According to r²SCAN+rVV10, Ga7P2N4Sb (space group R3m) has a DOS within ~0.4 eV of E_F of 0.111 states/eV per atom.
According to r2SCAN, Ba₂PtCu (space group R3m, #160) has an electrical resistivity at 300 K of 35.2 μΩ-cm.
According to N12, TaSi2C3 (space group P3m1) has a cell volume per atom of 11.2 Å³/atom.
According to r2SCAN, Cs2MgI2Cl2 (space group I4/mmm) (-2.25% uniaxial strain along [100], other dimensions held) has an average nearest-neighbour interatomic distance of 2.972 Å, a shortest Cl nearest-neighbour distance of 2.598 Å and a d_max from Cl to its first coordination shell of 2.658 Å.